Calculated properties

Calculations on tetragonal LiGa(SeO<sub>3</sub>)<sub>2</sub> (I-42d, No. 122) (temperature: 600 K) with DFT (r2SCAN) yield a third-order force as a percentage of the second-order force for classical thermal displacements of 22, a % of heat-carrying phonon scattering from 4ph processes of 28 and a 100 × κ<sub>C</sub>/(κ<sub>P</sub> + κ<sub>C</sub>) of 37.
Calculations on n-type carriers in trigonal RbAu<sub>3</sub>Se<sub>2</sub> (P-3m1, No. 164) with HSE06 + spin-orbit coupling yield a maximum PF/τ at 300 K with a Seebeck coefficient of at least 100 μV/K in magnitude of 4.1 ×10¹⁰ W/(m K² s) and a maximum PF/τ at 600 K with a Seebeck coefficient of at least 100 μV/K in magnitude of 20 ×10¹⁰ W/(m K² s).
With DFT (r2SCAN), we obtain for tetragonal Sr<sub>2</sub>Au<sub>3</sub>ZnGe<sub>4</sub> (P-4m2, No. 115) a ħΩ_p of 4.7 eV, a r.m.s. band velocity at the Fermi level of 0.74 ×10⁶ m/s, a total DOS at the Fermi level (both spins) of 0.33 per eV per atom, an EPC constant λ of 0.61, a transport electron-phonon coupling constant of 0.58 and a phonon energy at which the cumulative transport electron-phonon coupling reaches half its total of 8.2 meV.
With DFT (r2SCAN), we obtain for rhombohedral La<sub>2</sub>CuRhO<sub>6</sub> (R-3, No. 148) an avg. on-site spring constant k of La of 154 N/m, an avg. on-site spring constant k of Cu of 213 N/m, an avg. on-site spring constant k of Rh of 453 N/m and an avg. on-site spring constant k of O of 147 N/m.
With r2SCAN + spin-orbit coupling, we obtain for monoclinic BaPd<sub>2</sub>S<sub>4</sub> (P2<sub>1</sub>/m, No. 11) (remark: The undoped crystal's own electrons and holes change the coefficient by 10 μV/K or more up to 10¹⁸ per cm³ at 900 K, and the second set's often at heavier doping and lower temperature too. Those values hang on the gap, and on giving electrons and holes the same relaxation time. r2SCAN usually makes a gap too narrow. HSE06 gives these bands a gap of 1.78 eV) an intrinsic Seebeck coefficient along the direction of highest electrical conductivity at 600 K of -520 μV/K, an intrinsic Seebeck coefficient along the direction of highest electrical conductivity at 900 K of -395 μV/K, a thermoelectric power of the undoped crystal along its second-best conducting axis at 600 K of -362 μV/K, a thermoelectric power of the undoped crystal along its second-best conducting axis at 900 K of -312 μV/K, a Seebeck coeff. (intrinsic, 3rd most conductive direction, 600 K) of -216 μV/K and a Seebeck coeff. (intrinsic, 3rd most conductive direction, 900 K) of -151 μV/K.
Calculations on orthorhombic Sr<sub>4</sub>Fe<sub>4</sub>O<sub>11</sub> (Cmmm, No. 65) (temperature: 300 K) with r2SCAN+U yield a wavenumber below which modes carry 50% of the heat in a polycrystal with 100 nm grains of 94 1/cm and a wavenumber below which modes carry 90% of the heat in a polycrystal with 100 nm grains of 357 1/cm.
Calculations on tetragonal Cs<sub>3</sub>Mg<sub>2</sub>Cl<sub>7</sub> (I4/mmm, No. 139) with r2SCAN+rVV10 yield a convex hull distance ΔE<sub>hull</sub> of 5 meV per atom, an atomization energy per atom of 3.61 eV per atom and a D<sub>calc</sub> of 3.37 g/cm³.
Calculations on monoclinic K<sub>3</sub>Cr<sub>11</sub>S<sub>18</sub> (C2/m, No. 12) (temperature: 600 K) with DFT (r2SCAN) yield a wavenumber below which modes carry 50% of the heat in a polycrystal with 100 nm grains of 102 1/cm and a wavenumber below which modes carry 90% of the heat in a polycrystal with 100 nm grains of 197 1/cm.